First-principles data

1. Li2ZrN2 (space group P-3m1): DFT (r2SCAN) elastic modulus c11 372 GPa, elastic modulus c12 69.6 GPa, elastic modulus c13 57.3 GPa, elastic modulus c33 216 GPa, elastic modulus c44 110 GPa, elastic modulus c14 -21.7 GPa
2. LaNdCu2O4 (space group P-3m1): DFT (r2SCAN) CBM effective mass 0.88 m_0
3. monoclinic Pb3S2Cl2 (space group C2/m): r2SCAN shifted to the HSE06 gap+SOC theoretical excess of the optical onset over the energy gap 0.18 eV, direct absorption edge (α = 10 μm⁻¹) 2.78 eV, optical absorption coefficient for vertical transitions at a wavelength of 589 nm 0.86 per μm, limiting efficiency of a 0.5-micrometre-thick solar cell based on the direct absorption spectrum 18.8 %
4. triclinic Au2AgPd4 (space group P1): DFT (r2SCAN) Pd-4d N(EF) per eV per Pd atom 1.07, Ag-4d N(EF) per eV per Ag atom 0.081, Au-5d N(EF) per eV per Au atom 0.19
5. cubic strontium difluoride: DFT (r2SCAN) F 2p orbital occupancy per atom 5.8, normalized first moment of the occupied F 2p projected density of states about the VBM -0.77 eV
6. Sc3IrC4 (space group C2/m): DFT (r2SCAN) Re(ε) at 633 nm 8.1, ε2 at 633 nm 13
7. monoclinic TcTl2Cl4F2 (space group C2/m): r2SCAN+rVV10 m*h,b 3.1 m_0, hole effective mass mh* at 22° to the [10−1] axis 5.6 m_0, hole effective mass mh* at 15° to the [101] axis 11 m_0
8. trigonal CdHg2Cs3F9 (space group P-3m1): DFT (r2SCAN) band gap pressure coefficient 10.4 meV/GPa, theoretical bandgap volume deformation potential αV -0.64 eV, theoretical dE_g^dir/d ln V -1.13 eV, inverse volume compressibility 61.9 GPa
9. rhombohedral NpEu6O12 (space group R-3): DFT (r2SCAN) hole effective mass mh* in the (001) plane 6.6 m_0, effective hole mass along the crystallographic c axis 9.5 m_0
10. orthorhombic Ga3CoMg (space group Pnma): DFT (r2SCAN) mean atoms-in-molecules (AIM) basin volume for Mg 7.1 Å³, mean atoms-in-molecules (AIM) basin volume for Co 15.7 Å³, mean atoms-in-molecules (AIM) basin volume for Ga 18.9 Å³
11. orthorhombic SnInCa4N2 (space group Amm2): DFT (r2SCAN) Re(ε) at 633 nm 8.9, ε2 at 633 nm 6.8
12. rhombohedral Ca5Sr3Te8 (space group R-3m): r2SCAN+rVV10 conduction-band density-of-states effective mass 0.74 m_0, conduction-band effective DOS at 300 K 1.6e+19 cm⁻³, energy separation to the next conduction band 0.01 eV, effective hole mass 0.62 m_0, hole DOS mass mdh 1.0 m_0, Nv at 300 K 2.6e+19 cm⁻³